Ge solute at the Σ11 (113)/[1-10] symmetrical tilt grain boundary of bcc Mo, one solute per 0.99 nm² of boundary area / RPBE (remark: only its sign in r2SCAN was checked against measurements) / Rice-Wang change in work of separation per solute atom, solute at its most stable site on either fracture surface (negative if embrittling): -1.06 eV
CH2CHCHC on Rh(100) / rev-vdW-DF2 (remark: this method missed its lab check) / formation energy w.r.t. CH4(g) + H2(g): 3.04 eV
dissociation of adsorbed SiH3CH3 into adsorbed SiH2CH3 and H on the I-covered, Si-terminated Mo3Si(110) surface (5.9 I nm⁻²), A = 1.35 nm² / RPBE//rev-vdW-DF2 (remark: the layer rearranges into a higher form than its reference, and a lower one may exist; getting through the layer probably has a higher barrier) / Ea of the reverse step, with the products adsorbed apart as the reference: 0.20 eV / transition-state level on the energy profile, with the gas-phase reactant as zero: 1.27 eV
Ta2AlC (space group P63/mmc), Ge migration by the vacancy mechanism, on Al's site, paired with a vacancy of Al / RPBE on r2SCAN geometries (remark: not checked against measurements; activation energies built on it missed their lab check) / in-plane migration barrier, (001) plane: 0.70 eV / highest saddle-point energy for solute jumps, relative to the most stable solute–vacancy pair: 0.43 eV
monoclinic ZrO2(001) bearing 7.5 bridging OH per nm² (hydroxylated), reaction O-H* + ZnEt2 → O-ZnEt* + C2H6 (first ligand exchange), simulation cell of area 1.07 nm² / HSE06-D3(BJ)//r2SCAN+rVV10 / slab LUMO energy relative to vacuum after the reaction step (any gaseous product removed): -2.45 eV
partially Br-substituted Ge(111):H (one H per top Ge atom, 4.8 H nm⁻² exchanged for Br), cell area 1.25 nm² / r2SCAN+rVV10 (remark: this method missed its lab check on level shifts) / ΔV_vac relative to the unmodified surface, referenced to the bulk-like potential in the slab interior: 1.13 eV
wurtzite GaN (space group P63mc), Rh replacing Ga, charge +1, spin 1/2, about C1 symmetry, nucleus: N with 3 Ga at 1.94 to 1.98 Å and 1 Rh at 2.00 Å, 2.0 Å from the atom with the most spin / HSE06 / isotropic hyperfine parameter A_iso of ¹⁴N: 23.5 MHz / dipolar hyperfine coupling T of ¹⁴N (A∥ = A_iso + 2T): 8.94 MHz / CQ(¹⁴N): 1.02 MHz / asymmetry parameter of the electric-field-gradient (EFG) tensor: 0.34 / spin density integrated over the atom's Voronoi cell: 0.166 electrons / l = 0 projected spin population in the atom's PAW sphere: 0.009 electrons
amorphous InGaZnO4 of low density (4.75 g/cm³), O vacancy (charge +1; the missing O was bonded to 2 In and 1 Zn; nearest metals In at 2.1 Å, Zn at 2.4 Å, Zn at 2.8 Å, Zn at 3.7 Å and Ga at 4.0 Å) / HSE06 on r2SCAN geometries (remark: not checked against measurements; a learned potential made the glass; this form is never the stable one in HSE06) / root-mean-square width of the entire electron spin resonance spectrum arising from indium, gallium and hydrogen hyperfine interactions: 738.4 mT / rms width of the whole ESR spectrum from In, Ga and H hyperfine coupling with the dominant nucleus omitted: 4.8 mT / participation ratio (PR) of the spin density as a fraction of a roughly 170-atom cell: 0.017
bixbyite In2O3 (space group Ia-3), Ga on In's site next to a vacancy of In, on the In site with 6 O neighbours at a mean 2.19 Å and the In site with 6 O neighbours at a mean 2.19 Å, net spin 2 μB at charge +1 and 1 μB at charge 0 / r²SCAN (remark: the same atoms are lower as another defect; such values missed their lab check) / emission FWHM at 0 K for electron capture in charge state +1: 0.36 eV
amorphous In-Ga oxide (In:Ga = 1:5), In atom (bonded to 5 O; to 4 O without the defect; 3.99 Å from the defect) at interstitial H (charge -1; as H on metal; nearest metals Ga at 1.7 Å, In at 1.8 Å, Ga at 2.3 Å, In at 2.8 Å and Ga at 3.6 Å) / HSE06 on r2SCAN geometries (remark: such values missed their lab check, which had only other elements; a learned potential made the glass; usually not the lowest form at this charge) / C_Q (e²qQ/h) of ¹¹⁵In: 265 MHz
the aqueous cleavage of the Si-C bond of Si(OH)2F-CH2SiH3 (a cluster model of SiC or SiCO) by HF with H3O⁺, 3 further explicit waters, etchant at 1 mol/L, its parts already together, associative path / ωB97M-V/C-PCM//B3LYP-D4 (remark: this method missed its lab check) / ΔG‡(25 °C, largest rise from reactants or any earlier minimum): 152.8 kJ/mol / log₁₀(k_TST/s⁻¹) per bond (25 °C, [preassociated etchant] = 1 M): -14.0
Ti2CN (space group I41/amd), migration of the Fe interstitial, chemically ordered alloy / PBEsol on r2SCAN geometries (remark: not checked against measurements) / Em along [100]: 0.25 eV / 3D migration barrier: 0.97 eV / dissolution energy of Fe at the rate-limiting saddle point (reference: bulk iron): 6.13 eV
TaC (space group Fm-3m), free-standing 1.34 nm thick (100) film, 6 atomic layers, 300 K, current along [001] / RPBE on rescaled r2SCAN geometries (remark: not checked against measurements) / G_ball/W: 14.9 G₀/nm / area-specific ballistic conductance G_bal/A: 0.853 ×10¹⁵ S/m² / ballistic conductance per unit area normalised by its bulk value: 0.919 / fraction of bulk conductivity at the same constant scattering time: 0.829
wurtzite AlN, vacancy–Si defect pair (V_N–Si_Al), spin magnetic moments of 1 and 0 μB in charge states -1 and -2, respectively, metastable in charge state -2 / r2SCAN + one-dimensional multiphonon theory with HSE06 coupling (remark: one charge is never the lowest (negative U); a lower electronic state was found; depends on where the coupling is taken; such values missed their lab check badly, and real capture can be far faster) / electron capture cross-section σn at 300 K via direct multiphonon emission, defect charge q = -1 before capture: 5.6e-22 cm²
amorphous Ga-Zn oxide (Ga:Zn = 5:1), O atom (neighbours Ga at 1.85 Å (which has 4 O), Ga at 1.86 Å (5 O), Ga at 1.92 Å (5 O)), defect-free, quenched sample 5 / r2SCAN ΔSCF (remark: not checked against measurements; a learned potential made the glass) / ΔEB(O 1s) with respect to the pristine-film O average: -0.15 eV
α-quartz SiO2, Tc replacing Si, spin magnetic moments of 3 and 4 μB in charge states 0 and -1, respectively / HISS (remark: such values missed their lab check) / vertical emission energy for recombination of a conduction band electron with the defect in charge state 0: 1.86 eV / vertical electron photoionization energy of the defect in charge state -1: 5.27 eV / Eem^vert (h⁺ capture, initial q = -1): 3.70 eV / vertical optical ionization energy, hole to the valence band, initial charge state 0: 7.11 eV
clean Cu(100) surface, surface Cu atom (bonded to 8 Cu, and to As of the adsorbate; 0.1 Å above the adsorbate-free surface's top heavy atom) beside intact adsorbed AsH3, areal coverage of 0.99 per square nanometer / r2SCAN+rVV10 / shortest Cu–Cu bond: 2.54 Å / max. Cu-Cu bond distance: 2.55 Å / length of the Cu-As bond to the adsorbed species: 2.37 Å
2H-MoTe2 (P63/mmc) with Ta on 4.17% of the Mo sites (5.4×10²⁰ cm⁻³), bulk layered crystal, periodic array of neutral dopants, at the undoped r2SCAN+rVV10 lattice, no spin-orbit coupling / TASK on r2SCAN+rVV10 geometries (remark: the same calculation in HSE06 missed its lab check; the mass is rough, as the band is strongly mixed; the sampled k-points may miss some valleys) / optical (conductivity) effective mass of holes: 1.29 mₑ / intraband plasma frequency: 0.759 eV
reaction Ir(MeCp)(chd)* + O* → Ir(cyclo[CH2CHCHCHCHCH])(MeCp)* + OH* on Ir(211) precovered with 7.7 O per nm², 1.82 nm² cell, chd: 1,3-cyclohexadiene / rev-vdW-DF2 (remark: the barrier may be far too high, as the path may not begin at the reactant's lowest pose) / stretched C-H bond length in the TS geometry (bond breaking): 1.35 Å / length of the forming H-O bond in the transition state: 1.51 Å / magnitude of the imaginary frequency at the transition state in the rigid-slab approximation: 996 cm^-1 / transition-state net Bader charge of the adsorbate: -0.23 e / ΔZPE‡ (forward): -0.13 eV
amorphous Al2SiO5 with one added Ni atom, EF at midgap / HSE06 on r2SCAN geometries (remark: not checked against measurements; a learned potential made the glass) / energetically favoured charge state: 1 e
intermediate in the aqueous cleavage of the Si-O bond of Si-OH at a corner of the cube Si8O12, whose other corners bear H (a cluster model of SiO2) by water (helped by H3PO4), 3 further explicit waters, etchant at 1 mol/L, associative path; at this point: adduct / B3LYP-D4/C-PCM (remark: a structure keeps a stray imaginary mode) / internuclear distance of the scissile Si–O bond to the leaving group: 1.947 Å
bare Al(111), ordered monolayer of the alcohol C10H5F17O (R-OH → RO* + ½ H2, R = 1H,1H,2H,2H-perfluorodecyl), 2.42 molecules per nm², 1 per cell / r2SCAN+rVV10 on rev-vdW-DF2 geometries (remark: not checked against measurements) / WF of the uncoated surface: 4.16 eV
fluorinated α-Al2O3(0001), with 10.2 F per nm², ligand transfer F* + GaCl3 → Cl* + GaFCl2, which hands Cl to a top Al atom (originally bonded to 2 O and 2 F), 1.37 nm² cell / RPBE//r2SCAN+rVV10 (remark: not checked against measurements; the starting site has a lower form) / energy of the most strongly bound state found relative to the separated reactants: -0.24 eV / ΔE from the most strongly bound state found to the isolated products: 0.82 eV
Ta (space group P42/mnm), H trapped at a vacancy, the lowest of the inequivalent Ta sites / PBEsol on rescaled r2SCAN geometries (remark: not checked against measurements) / log10 of the vacancy-to-host-atom ratio at which half of the hydrogen is trapped at 100 °C: -4.4 / log10 of the vacancy-to-host-atom ratio at which half of the hydrogen is trapped at 400 °C: -2.7 / log10 of the vacancy-to-host-atom ratio at which half of the hydrogen is trapped at 800 °C: -1.8